Q: What does PET-OMat-S (machine-learned potential) give for In3Al3N5P [P3m1, #156]?
A: The formation energy is -0.45 eV atom⁻¹.

Q: What does MACE-MPA-0+D3(BJ) (machine-learned potential) give for LiAsSe2 [Cm, #8]?
A: The formation energy is -0.61 eV atom⁻¹.

Task: estimate the GGA-PBE result for ZrVF6 [Fm-3m, #225].
Answer: formation energy -3.31 eV atom⁻¹

Q: What does r²SCAN+rVV10 give for 4H-SiC [P63mc] (started as P63mc) (remark: doubtful: it includes the strain energy of another functional's geometry)?
A: The formation energy is -0.36 eV atom⁻¹.
Experimentally, it has a formation enthalpy of -66.6 kJ/mol (4H).